Computed values

With DFT-LDA, we obtain for Ga3PAs2 (Imm2) an E_form of -0.36 eV per atom. With PET-MAD-S 1.6+D3(BJ) (machine-learned potential), we obtain for In5Ga3Se6S2 (P3m1) an E_form of -0.69 eV per atom.